* Ir (Fm-3m), Mg randomly substituted for Ir, 5.8 per 100 lattice sites: GGA-PBEsol typical nearest-neighbor distance d(Mg–Mg) 3.45 Å, typical separation of Mg from its nearest Ir neighbour 2.70 Å, typical nearest-neighbor distance d(Ir–Ir) 2.69 Å